{"formula": "LiAlC", "sg": "P6_3/mmc", "xc": "HSE", "theoretical bandgap energy [eV]": 2.5}
{"formula": "Co2GaAl", "sg": "P4/mmm", "case": "+1% [110] uniaxial strain", "xc": "r²SCAN", "average DOS within approximately ±0.2 eV of the Fermi level [states/eV per atom]": 0.459, "⟨vF⟩ [10⁵ m/s]": 2.477}
{"formula": "TiSi2O6", "sg": "C2", "case": "-1% uniaxial strain along [010]", "xc": "rigid-ion Morse (force field)", "elastic strain energy [meV per atom]": 0.266, "σ (uniaxial, tension positive) [GPa]": -0.587}
{"formula": "GeSi3", "sg": "P3m1", "xc": "GGA-PBE", "atomic volume [Å³/atom]": 21}